Calculated properties

An O atom (bonded to 2 In and 1 Ga; 2.95 Å from the defect) at an O vacancy holding two H (charge +2; as one H on metal and a hydroxyl; the missing O was bonded to 1 In and 2 Ga; nearest metals Ga at 1.9 Å, In at 2.1 Å, Ga at 2.5 Å, In at 3.1 Å and Ga at 3.5 Å) in a-In–Ga–Zn–O with cation ratio In:Ga:Zn = 2:3:1 was studied in DFT (r2SCAN) (remark: such values missed their lab check; a learned potential made the glass), where its ¹⁷O quadrupole coupling constant (C_Q) equals 5.32 MHz and its η (EFG) equals 0.49.

Within LAK on r2SCAN geometries, an O atom (bonded to 3 Ga at 1.83 to 1.95 Å) (the 2nd highest in coupling of 3 such) in amorphous indium gallium oxide with an atomic In:Ga ratio of 1:5 (pristine, quenched model 7) (remark: such values missed their lab check; a learned potential made the glass) is found to have a ¹⁷O quadrupole coupling constant (C_Q) of 5.26 MHz.

Within LAK on r2SCAN geometries, an O atom (of a hydroxyl; neighbours Ga at 1.84 Å (which has 4 O), Zn at 2.11 Å (5 O); H at 0.989 Å; 0.99 Å from the defect) at an O vacancy holding two H (charge +2; as one H on metal and a hydroxyl; the missing O was bonded to 2 Ga and 1 Zn; nearest metals Ga at 1.7 Å, Zn at 2.1 Å, Ga at 2.9 Å, Ga at 3.1 Å and Zn at 3.3 Å) in amorphous In-Ga-Zn oxide (In:Ga:Zn = 1:2:1) (remark: such values missed their lab check; a learned potential made the glass; includes a lasting rearrangement of the glass) is found to have a ¹⁷O quadrupole coupling constant (C_Q) of 5.68 MHz and a η (EFG) of 0.84.

An O atom (bonded to 3 Ga and 1 Zn; to 2 Ga and 1 Zn without the defect; 3.86 Å from the defect) at interstitial H (charge +1; as a hydroxyl; nearest metals Ga at 2.4 Å, Ga at 2.4 Å, Zn at 2.5 Å, Zn at 2.6 Å and Zn at 2.9 Å) in amorphous Ga-Zn oxide (Ga:Zn = 1:1) was studied in DFT (r2SCAN) (remark: such values missed their lab check; a learned potential made the glass), where its ¹⁷O quadrupole coupling constant (C_Q) equals 3.28 MHz and its η (EFG) equals 0.23.

An O atom (bonded to 2 In and 2 Zn at 1.97 to 2.26 Å) in a-In–Ga–Zn–O with cation ratio In:Ga:Zn = 2:1:3 (pristine, quenched model 5) was studied in LAK on r2SCAN geometries (remark: such values missed their lab check; a learned potential made the glass), where its ¹⁷O quadrupole coupling constant (C_Q) equals 1.94 MHz.

An O atom (bonded to 2 In and 1 Ga; 2.95 Å from the defect) at an O vacancy (charge +2; the missing O was bonded to 2 In and 2 Zn; nearest metals Zn at 2.2 Å, In at 2.2 Å, Zn at 2.6 Å, In at 2.6 Å and Ga at 3.3 Å) in a-In–Ga–Zn–O with cation ratio In:Ga:Zn = 5:1:6 was studied in HSE06 on r2SCAN geometries (remark: such values missed their lab check; a learned potential made the glass), where its ¹⁷O quadrupole coupling constant (C_Q) equals 5.25 MHz.

An O atom (bonded to 4 Zn; 3.07 Å from the defect) at interstitial H (charge +1; as a hydroxyl; nearest metals Ga at 2.4 Å, Zn at 2.5 Å, Zn at 2.5 Å, Zn at 2.7 Å and Zn at 2.7 Å) in amorphous gallium zinc oxide with an atomic Ga:Zn ratio of 1:2 was studied in DFT (r2SCAN) (remark: such values missed their lab check; a learned potential made the glass; includes a lasting rearrangement of the glass), where its ¹⁷O quadrupole coupling constant (C_Q) equals 2.27 MHz and its η (EFG) equals 0.71.

An O atom (bonded to 3 Ga; 3.42 Å from the defect) at an O vacancy (charge +2; the missing O was bonded to 3 Ga; nearest metals Ga at 2.3 Å, Ga at 2.3 Å, Ga at 2.5 Å, Ga at 3.1 Å and Ga at 3.1 Å) in amorphous Ga2O3 was studied in DFT (r2SCAN) (remark: such values missed their lab check; a learned potential made the glass), where its ¹⁷O quadrupole coupling constant (C_Q) equals 5.97 MHz and its η (EFG) equals 0.34.

Within LAK on r2SCAN geometries, an O atom (bonded to 2 In and 1 Zn at 1.93 to 2.11 Å) in amorphous indium zinc oxide with an atomic In:Zn ratio of 5:1 (pristine, quenched model 3) (remark: such values missed their lab check; a learned potential made the glass) is found to have a ¹⁷O quadrupole coupling constant (C_Q) of 3.26 MHz.

An O atom (bonded to 2 In and 1 Ga; 2.96 Å from the defect) at interstitial H (charge +1; as a hydroxyl; nearest metals Zn at 2.4 Å, Ga at 2.5 Å, In at 2.6 Å, In at 2.8 Å and In at 2.9 Å) in amorphous In-Ga-Zn oxide (In:Ga:Zn = 4:1:1) was studied in HSE06 on r2SCAN geometries (remark: such values missed their lab check; a learned potential made the glass), where its ¹⁷O quadrupole coupling constant (C_Q) equals 6.26 MHz.

Within HSE06 on r2SCAN geometries, an O atom (bonded to 3 Ga; 3.12 Å from the defect) at an O vacancy (charge 0; the missing O was bonded to 1 In and 2 Ga; nearest metals Ga at 1.5 Å, In at 1.6 Å, Ga at 2.6 Å, Ga at 3.3 Å and In at 3.4 Å) in amorphous indium gallium oxide with an atomic In:Ga ratio of 1:1 (remark: such values missed their lab check; a learned potential made the glass) is found to have a ¹⁷O quadrupole coupling constant (C_Q) of 4.86 MHz.

Within LAK on r2SCAN geometries, an O atom (bonded to 4 In at 2.16 to 2.23 Å) (the higher in coupling of 2 such) in amorphous In2O3 (pristine, quenched model 7) (remark: such values missed their lab check; a learned potential made the glass; the sign means little, as η is near 1) is found to have a ¹⁷O quadrupole coupling constant (C_Q) of -1.59 MHz.

Within DFT (r2SCAN), an O atom (bonded to 3 In; 2.27 Å from the defect) at an O vacancy (charge +2; the missing O was bonded to 3 In and 1 Zn; nearest metals Zn at 2.1 Å, In at 2.3 Å, In at 2.4 Å, In at 2.6 Å and Ga at 3.8 Å) in a-In–Ga–Zn–O with cation ratio In:Ga:Zn = 3:1:1 (remark: such values missed their lab check; a learned potential made the glass) is found to have a ¹⁷O quadrupole coupling constant (C_Q) of 5.73 MHz and a η (EFG) of 0.84.

Within LAK on r2SCAN geometries, an O atom (bonded to 2 In and 2 Zn; 2.68 Å from the defect) at an O vacancy with one H 3.3 Å away (charge -1; as H on metal; the missing O was bonded to 3 In and 1 Zn; the metals nearest to the vacant site are In at 1.7 Å, In at 2.1 Å, In at 2.5 Å, In at 2.7 Å and Zn at 3.7 Å) in amorphous In-Ga-Zn oxide (In:Ga:Zn = 3:1:2) (remark: such values missed their lab check; a learned potential made the glass; it may ionize in a larger cell; metals trap two of the electrons, and in HSE06 such forms are almost never as stable as charge +1) is found to have a ¹⁷O quadrupole coupling constant (C_Q) of -2.93 MHz.

An O atom (bonded to 1 Ga and 3 Zn; 3.14 Å from the defect) at an O vacancy holding two H (charge 0; as two H on metals; the missing O was bonded to 4 Zn; nearest metals Zn at 1.8 Å, Zn at 2.1 Å, Zn at 2.4 Å, Zn at 2.8 Å and Ga at 3.4 Å) in a-In–Ga–Zn–O with cation ratio In:Ga:Zn = 1:3:6 was studied in LAK on r2SCAN geometries (remark: such values missed their lab check; a learned potential made the glass), where its ¹⁷O quadrupole coupling constant (C_Q) equals -0.93 MHz.

An O atom (bonded to 2 Ga and 1 Zn; 2.49 Å from the defect) at an O vacancy holding two H (charge 0; as two H on metals; the missing O was bonded to 3 Ga; nearest metals Ga at 1.7 Å, Ga at 1.9 Å, Ga at 2.3 Å, Ga at 3.3 Å and Ga at 3.4 Å) in amorphous Ga-Zn oxide (Ga:Zn = 5:1) was studied in HSE06 on r2SCAN geometries (remark: such values missed their lab check; a learned potential made the glass), where its ¹⁷O quadrupole coupling constant (C_Q) equals 6.25 MHz.

Within LAK on r2SCAN geometries, an O atom (bonded to 2 In and 2 Ga; 3.61 Å from the defect) at an O vacancy holding one H (charge -1; as H on metal; the missing O was bonded to 1 In, 1 Ga and 1 Zn; nearest metals In at 1.7 Å, Ga at 1.8 Å, Ga at 2.7 Å, Ga at 3.1 Å and In at 3.7 Å) in a-In–Ga–Zn–O with cation ratio In:Ga:Zn = 3:2:1 (remark: such values missed their lab check; a learned potential made the glass; metals trap two of the electrons, and in HSE06 such forms are almost never as stable as charge +1; includes a lasting rearrangement of the glass; the sign means little, as η is near 1) is found to have a ¹⁷O quadrupole coupling constant (C_Q) of 2.26 MHz.

Within HSE06 on r2SCAN geometries, an O atom (bonded to 4 In; 2.75 Å from the defect) at an O vacancy holding one H (charge +1; as H on metal; the missing O was bonded to 3 In and 1 Zn; nearest metals Zn at 1.8 Å, In at 2.2 Å, In at 2.3 Å, In at 2.8 Å and In at 2.9 Å) in amorphous indium zinc oxide with an atomic In:Zn ratio of 1:1 (remark: such values missed their lab check; a learned potential made the glass) is found to have a ¹⁷O quadrupole coupling constant (C_Q) of -2.56 MHz.

Within r2SCAN with semicore states, an O atom (bonded to 1 Ga and 2 Zn at 1.81 to 1.93 Å) in a-In–Ga–Zn–O with cation ratio In:Ga:Zn = 1:1:4 (pristine, quenched model 6) (remark: such values missed their lab check; a learned potential made the glass) is found to have a ¹⁷O quadrupole coupling constant (C_Q) of 5.31 MHz.

Within HSE06 on r2SCAN geometries, an O atom (bonded to 3 In; 2.35 Å from the defect) at interstitial H (charge +1; as a hydroxyl; nearest metals Ga at 2.4 Å, In at 2.7 Å, Ga at 3.0 Å, Zn at 3.1 Å and Ga at 3.4 Å) in amorphous In-Ga-Zn oxide (In:Ga:Zn = 1:4:1) (remark: such values missed their lab check; a learned potential made the glass) is found to have a ¹⁷O quadrupole coupling constant (C_Q) of 5.20 MHz.

Within HSE06 on r2SCAN geometries, an O atom (bonded to 3 In; to 4 In without the defect; 2.66 Å from the defect) at an O vacancy holding one H (charge -1; as H on metal; the missing O was bonded to 3 In and 1 Ga; nearest metals In at 1.9 Å, In at 2.0 Å, Ga at 2.1 Å, In at 2.7 Å and Ga at 3.7 Å) in amorphous indium gallium oxide with an atomic In:Ga ratio of 3:1 (remark: such values missed their lab check; a learned potential made the glass; it may ionize in a larger cell; metals trap two of the electrons, and in HSE06 such forms are almost never as stable as charge +1) is found to have a ¹⁷O quadrupole coupling constant (C_Q) of 7.09 MHz.

An O atom (bonded to 2 In and 1 Ga; 2.79 Å from the defect) at an O vacancy holding one H (charge +1; as H on metal; the missing O was bonded to 4 In; nearest metals In at 2.1 Å, In at 2.1 Å, In at 2.4 Å, In at 2.5 Å and Ga at 3.4 Å) in amorphous In-Ga oxide (In:Ga = 2:1) was studied in LAK on r2SCAN geometries (remark: such values missed their lab check; a learned potential made the glass), where its ¹⁷O quadrupole coupling constant (C_Q) equals 4.54 MHz.

Within r2SCAN with semicore states, an O atom (bonded to 3 Ga at 1.85 to 1.89 Å) in a-In–Ga–Zn–O with cation ratio In:Ga:Zn = 1:3:2 (pristine, quenched model 6) (remark: such values missed their lab check; a learned potential made the glass) is found to have a ¹⁷O quadrupole coupling constant (C_Q) of 6.04 MHz.

An O atom (bonded to 2 In and 1 Ga; 2.65 Å from the defect) at interstitial H (charge +1; as a hydroxyl; nearest metals Zn at 2.6 Å, In at 2.7 Å, In at 3.0 Å, In at 3.0 Å and In at 3.0 Å) in a-In–Ga–Zn–O with cation ratio In:Ga:Zn = 2:1:1 was studied in HSE06 on r2SCAN geometries (remark: such values missed their lab check; a learned potential made the glass; includes a lasting rearrangement of the glass), where its ¹⁷O quadrupole coupling constant (C_Q) equals 4.02 MHz.